Computed values

Ta4Sn4TeSe3 (I4mm); r2SCAN+D3(BJ); energy of formation: 0.0 eV/atom